Crystal & Case & Theory & Remark & Enthalpy of mixing from the two-dimensional end members HfSSe and HfSTe of the same structure type [meV per atom] \\
\hline
Hf$_2$S$_2$SeTe & 2D sheet & DFT-PBEsol & doubtful: the cell and its end members may not have kept one structure & 1.760 \\